According to r²SCAN-L, LaYV2O8 (I-4m2, tetragonal) has a mixing enthalpy with respect to I41/amd LaVO4 and I41/amd YVO4 of 16.47 meV atom⁻¹.